Calculated properties

With PBEsol ΔSCF on r2SCAN geometries, we obtain for Pb_{Ga} in hexagonal gallium nitride (charge -1, atom: Pb with 4 N at 2.33 to 2.41 Å, part of the defect) (remark: such values missed their lab check, which had only other elements; the frozen core may make Pb's shifts too large) a Pb 4f binding energy minus that of lead substituting for gallium in charge state +1 of -2.12 eV.